Simulation summary

| Formula | Space group | Case | Functional | Remark | Result |
|---|---|---|---|---|---|
| yttrium nickel silicide (Y₂NiSi) | Amm2, no. 38 | on the lattice of Y2IrSi | MACE-MPA-0 (machine-learned potential) | - | lowest zone-center optical phonon frequency (negative if imaginary) 107.7 cm^-1 |
| C5N4 | R3c | at 1.5 GPa | r2SCAN+D3(BJ) | - | lowest zone-center optical phonon frequency (negative if imaginary) 71.64 cm^-1 |
| Al4PAs2Sb | R3m | +2% uniaxial strain along [0001] | PBEsol | - | lowest zone-center optical phonon frequency (negative if imaginary) 48.22 cm^-1; average κL at room temperature 24.88 W/(m K); in-plane (⊥ c) lattice thermal conductivity at room temperature 29.72 W/(m K); directionally averaged lattice thermal conductivity at room temperature without isotope scattering 25.06 W/(m K) |
| Sn₂CN₄ | Aea2, no. 41 | +1.2% uniaxial strain along [001] | r2SCAN | - | lowest zone-center optical phonon frequency (negative if imaginary) 37.69 cm^-1; average high-frequency dielectric constant 4.058; static refractive index n(0) averaged over directions 2.015 |
| InGa2B2N5 | R3m | at 1.5 GPa | SevenNet-0 (machine-learned potential) | - | lowest zone-center optical phonon frequency (negative if imaginary) 59.57 cm^-1 |
| hafnium lead carbide (Hf₃PbC) | Cmcm, no. 63 | - | MACE-MPA-0 (machine-learned potential) | - | lowest zone-center optical phonon frequency (negative if imaginary) 62.52 cm^-1 |
| Si₂Ge₃C | Imm2, no. 44 | +0.75% shear strain between [010] and [100] | MACE-MPA-0 (machine-learned potential) | - | lowest zone-center optical phonon frequency (negative if imaginary) 100.8 cm^-1 |
| Ti₃WAl₄ intermetallic | C2, no. 5 | - | MACE-MPA-0 (machine-learned potential) | - | lowest zone-center optical phonon frequency (negative if imaginary) 82.67 cm^-1 |
| B19 MoRh | Pmma | - | PET-OMAD-S (machine-learned potential) | - | lowest zone-center optical phonon frequency (negative if imaginary) 86.91 cm^-1 |
| Zr₂Si₂TeSe | P4mm, no. 99 | -1% biaxial strain in the (110) plane | PET-OMAD-S (machine-learned potential) | - | lowest zone-center optical phonon frequency (negative if imaginary) 95.06 cm^-1 |
| InAlLa₂Ba₄O₂ | I4/mmm, no. 139 | - | HISS | - | lowest zone-center optical phonon frequency (negative if imaginary) -105.5 cm^-1 |
| Zr₂NiIn intermetallic | P4/mmm, no. 123 | - | PET-OMat-S (machine-learned potential) | - | lowest zone-center optical phonon frequency (negative if imaginary) 90.84 cm^-1 |
| TaV₅W₂ intermetallic | I4/mmm, no. 139 | - | PET-MAD-S 1.6 (machine-learned potential) | - | lowest zone-center optical phonon frequency (negative if imaginary) 123.5 cm^-1 |
| Ga₃NAs₂ | P3m1, no. 156 | - | r2SCAN | - | lowest zone-center optical phonon frequency (negative if imaginary) 43.38 cm^-1 |
| Ga3NPSb | P3m1 | +0.75% shear strain between [0001] and [11-20] | PET-OMat-S (machine-learned potential) | - | lowest zone-center optical phonon frequency (negative if imaginary) 43.43 cm^-1 |
| LiRb₅SOTe | P4mm, no. 99 | - | PBEsol | - | lowest zone-center optical phonon frequency (negative if imaginary) 34.63 cm^-1; average high-frequency dielectric constant 3.265; static refractive index n(0) averaged over directions 1.807 |
| MgGeO₃ | R32, no. 155 | - | rigid-ion Morse (force field) | - | lowest zone-center optical phonon frequency (negative if imaginary) 188.4 cm^-1 |
| ZnYNS | R-3m, no. 166 | - | r2SCAN+D3(BJ) | - | lowest zone-center optical phonon frequency (negative if imaginary) 55.42 cm^-1 |
| hafnium niobium iridium oxide (Hf₂NbIrO₈) | Cmm2, no. 35 | - | PET-OMAD-S (machine-learned potential) | - | lowest zone-center optical phonon frequency (negative if imaginary) 50.88 cm^-1 |
| Ag₃Zn intermetallic | I4/mmm, no. 139 | - | PET-OMat-S (machine-learned potential) | - | lowest zone-center optical phonon frequency (negative if imaginary) 80.86 cm^-1 |
| tungsten molybdenum sulfide (WMoS₄) | P-6m2, no. 187 | -2% uniaxial strain along [11-20] | rev-vdW-DF2 | - | lowest zone-center optical phonon frequency (negative if imaginary) 28.75 cm^-1 |
| Mg₂STe | R3m, no. 160 | - | PBEsol | - | lowest zone-center optical phonon frequency (negative if imaginary) 57.66 cm^-1; average κL at room temperature 9.015 W/(m K); in-plane (⊥ c) lattice thermal conductivity at room temperature 10.14 W/(m K); κph ∥ c at room temperature 6.757 W/(m K); directionally averaged lattice thermal conductivity at room temperature without isotope scattering 9.407 W/(m K) |
| InAgC₄N₄ | P-43m, no. 215 | - | r2SCAN | - | lowest zone-center optical phonon frequency (negative if imaginary) 24.05 cm^-1; average high-frequency dielectric constant 2.176; static refractive index n(0) averaged over directions 1.475; birefringence (ne − no) 0.000 |
| ScAg2Al3 | P6/mmm | on the lattice of ScCu2Al3 | PET-OMat-S (machine-learned potential) | - | lowest zone-center optical phonon frequency (negative if imaginary) -89.96 cm^-1 |
| ZrRuPtZn intermetallic | Pmmm, no. 47 | - | SevenNet-l3i5 (machine-learned potential) | - | lowest zone-center optical phonon frequency (negative if imaginary) 95.21 cm^-1 |
| strontium gold antimonide (SrAuSb) | P-6m2, no. 187 | - | HSE06 | - | lowest zone-center optical phonon frequency (negative if imaginary) 35.25 cm^-1 |
| GeSe₂ | P6₃mc, no. 186 | - | rVV10 | doubtful: it relaxed to a cell whose proportions differ from the given one's by over 8% | lowest zone-center optical phonon frequency (negative if imaginary) 23.18 cm^-1 |
| Ca2AgSi | Fm-3m | - | WC | - | lowest zone-center optical phonon frequency (negative if imaginary) 84.94 cm^-1 |
| Ir2InSn | P4/mmm | - | LDA | - | lowest zone-center optical phonon frequency (negative if imaginary) 70.42 cm^-1 |
| AlHgPSe | R3m, no. 160 | - | PET-OMat-S (machine-learned potential) | - | lowest zone-center optical phonon frequency (negative if imaginary) 46.69 cm^-1; average κL at room temperature 2.891 W/(m K); in-plane (⊥ c) lattice thermal conductivity at room temperature 3.345 W/(m K); κph ∥ c at room temperature 1.982 W/(m K); directionally averaged lattice thermal conductivity at room temperature without isotope scattering 2.905 W/(m K) |
| Hf₂MnRu intermetallic | Fm-3m, no. 225 | - | r2SCAN | - | lowest zone-center optical phonon frequency (negative if imaginary) 160.1 cm^-1 |
| Ti4N3 | Cmmm | - | HSE06 | - | lowest zone-center optical phonon frequency (negative if imaginary) 223.1 cm^-1 |